First-principles data

optB88-vdW//rev-vdW-DF2 predicts that Ti(C2H4)Cl3 adsorbed on Al-terminated γ-TiAl(110) (remark: the same calculation in rev-vdW-DF2 missed its lab check) has a ΔE_f [Ti(s), CH4(g), HCl(g), H2(g) reference] of -4.21 eV.
optB88-vdW//rev-vdW-DF2 gives adsorbed CH2C(O)CHCC on Ru(10-11) (remark: the same calculation in rev-vdW-DF2 missed its lab check) a formation energy relative to CH4(g), H2O(g) and H2(g) of 4.40 eV.
DFT (r2SCAN) predicts that substitutional N at the O site in a-InGaZnO with In:Ga:Zn = 5:1:6 (mean over sites, Fermi level at the conduction band minimum, against ½N2 and ½O2) (remark: a learned potential made the glass; not checked against measurements, and a related check on crystals missed) has a formation energy of the defect in the +1 charge state of 5.02 eV and a formation energy of the defect in the -1 charge state of 4.39 eV.
optB88-vdW//rev-vdW-DF2 predicts that cyclo[C(O)CCHCHCHCCH2CH2](ads) on Rh(211) (remark: the same calculation in rev-vdW-DF2 missed its lab check) has a formation energy relative to H2O(g), CH4(g) and H2(g) of 7.23 eV.
rev-vdW-DF2 gives adsorbed SiF on Mo(110) (remark: this method missed its lab check) a formation energy relative to HF(g), SiH4(g) and H2(g) of -2.66 eV.
HSE06 (relaxed in HSE06) gives substitutional N at the O site in a-InGaZnO with In:Ga:Zn = 1:3:2 (at an O site originally bonded to Ga at 1.84 Å, Ga at 1.85 Å, Zn at 1.99 Å, Fermi level at the conduction band minimum, against ½N2 and ½O2) (remark: a learned potential made the glass; not checked against measurements, and a related check on crystals missed; one site in one model) a formation energy of the defect in the +1 charge state of 5.71 eV, a formation energy of the defect in the 0 charge state of 4.52 eV and a formation energy of the defect in the -1 charge state of 3.54 eV.
rev-vdW-DF2 predicts that Al(CH3CH(CH2)CH3)(iPr-amd) adsorbed on Al-terminated θ-CuAl2(001) (iPr-amd: N,N'-diisopropylacetamidinate) (remark: this method missed its lab check) has a ΔE_f [Al(s), CH4(g), NH3(g), H2(g) reference] of 6.80 eV.
r2SCAN+rVV10//rev-vdW-DF2 predicts that OH bound to the silicon-terminated (10-11) face of hexagonal-phase MoSi2 (remark: the same calculation in rev-vdW-DF2 missed its lab check) has a formation energy with H2O(g) and H2(g) as reference states of -1.33 eV.